DFT results

When a free-standing (011) slab of monoclinic (P21/c) ZrO2 with 8 cation layers (with 1 × (O replaced by 2 Cl) on each face per 38 Å² cell) is calculated with one-shot HSE06 on r2SCAN+rVV10 orbitals and geometries (remark: not checked against measurements), the surface energy (mean of both faces, relative to the crystal and free HCl and H2O at 0 K) is 0.39 J/m², the energy relative to the bulk monoclinic (P21/c) phase and free HCl and H2O at 0 K is 114.0 meV per cation, the energy change from the bare film (per O replaced by 2 Cl, taking up HCl and giving off H2O, negative if favorable) is -2.607 eV and the change in ionisation energy from the bare film (from the bulk band edge, mean of both faces) is 2.45 eV.